Simulation summary

At the HSE06 level, Sn2Ge6SeS3Te4 in Pm (remark: doubtful: it includes the strain energy of another functional's geometry) shows an energy of mixing ΔE_mix (reference states: SnGe3Se2Te2 and SnGe3S2Te2, both in space group R3m) of 15.15 meV atom⁻¹.